Simulation summary

free-standing (001) slab of monoclinic (P21/c) HfO2 with 8 cation layers, pristine surface / HSE06 on r2SCAN+rVV10 geometries (remark: not checked against measurements; the k-mesh can miss a band edge) / electron affinity (EA) based on the bulk conduction band edge, averaged over the top and bottom surfaces: 2.81 eV
a free-standing (111) film of 5 cation layers cut from polar orthorhombic (Pca21) Hf0.5Zr0.5O2, polar axis c, Hf and Zr in alternate planes, with 2 H2O taken up on each face per 45 Å² cell / one-shot HSE06 on r2SCAN+rVV10 orbitals and geometries (remark: not checked against measurements; sensitive to the arrangement of H; the k-mesh can miss a band edge) / electron affinity from the bulk CBM at the positive polar surface: 1.46 eV / bulk-referenced electron affinity (negative polarization face): 2.89 eV
free-standing (110) slab of polar orthorhombic (Pca21) ZrO2 with 8 cation layers, polar axis along c, under +1.5% biaxial strain, clean surfaces / r2SCAN+rVV10 (remark: not checked against measurements; the k-mesh can miss a band edge) / electron affinity (EA) based on the bulk conduction band edge, averaged over the top and bottom surfaces: 1.78 eV